Calculated properties

Calculations on LiBC (P63/mmc) with r2SCAN+rVV10 yield an enthalpy of formation of -0.45 eV atom⁻¹. Calculations on trigonal W3Sb2O12 (#164) with r2SCAN yield an enthalpy of formation of -2.01 eV atom⁻¹. Calculations on triclinic SrCaYTaO6 (#2) with r2SCAN yield an enthalpy of formation of -3.46 eV atom⁻¹. Calculations on Y12Hf15N28 (R-3) with r2SCAN yield an enthalpy of formation of -1.96 eV atom⁻¹. With r2SCAN+U, we obtain for tetragonal MgO (#87) an enthalpy of formation of -2.83 eV atom⁻¹. Experimentally, MgO (periclase) has a formation enthalpy of -143.81 kcal/mol, or -3.1181 eV/atom (single crystal, 298.15 K, macrocrystal). With r2SCAN+rVV10, we obtain for monoclinic BaCO3 (#11) an enthalpy of formation of -2.48 eV atom⁻¹. Experimentally, BaCO3 (witherite, Pnma) has a formation enthalpy of -1213 kJ/mol. Calculations on tetragonal Ag2CuAsS4 (#121) with HSE06 yield an enthalpy of formation of -0.18 eV atom⁻¹. With r2SCAN+rVV10, we obtain for hexagonal Ca2CuAsTe (#194) an enthalpy of formation of -1.31 eV atom⁻¹.